Calculated properties

- NaAg16Hg6RuSi8O32 in C2: r²SCANh energy of formation -1.29 eV/atom
- K4Zn3H2F8 in I4/mmm: r2SCAN energy of formation -2.30 eV/atom